Computed values

| formula | space group | system | theory | remark | result |
|---|---|---|---|---|---|
| chalcopyrite zinc tin nitride | I-42d | under an applied pressure of 5 GPa | hybrid DFT (HSE06) | - | average volume per atom 13 Å³ per atom |
| ZnGa2SeSTe2 | P1 | (100) biaxial strain, ε = -3% | DFT-PBEsol | doubtful | static dielectric constant κ 12 |
| FrRb2TaO4 | I-42m | (001) biaxial strain, ε = -2% | DFT-PBEsol | - | average volume per atom 23 Å³ per atom |
| Cd2Zn2STe3 | Amm2 | - | DFT (LDA) | doubtful: the gap is so narrow that the bands may be inverted | electron effective mass 0.06 m₀ |